According to LAK on r2SCAN geometries, a Zn atom (bonded to 4 O; 3.77 Å from the defect) at interstitial H (charge -1; as a hydroxyl; nearest metals Ga at 2.4 Å, In at 2.6 Å, In at 2.6 Å, Zn at 3.0 Å and Ga at 3.2 Å) in a-InGaZnO4 (cooling rate 270 K/ps) (remark: such values missed their lab check; a learned potential made the glass; it may ionize in a larger cell; metals trap two of the electrons, and in HSE06 such forms are almost never as stable as charge +1; includes a lasting rearrangement of the glass) has a zinc-67 quadrupolar coupling C_Q of 18.6 MHz.

At the RPBE-D3//r2SCAN+rVV10 level, EtSH adsorbed on α-cristobalite SiO2(101) with 4.9 F per nm² (coverage 0.61 per nm², intact) (remark: not checked against measurements) shows an adsorbate binding energy Eb (more negative = stronger binding) of -0.33 eV.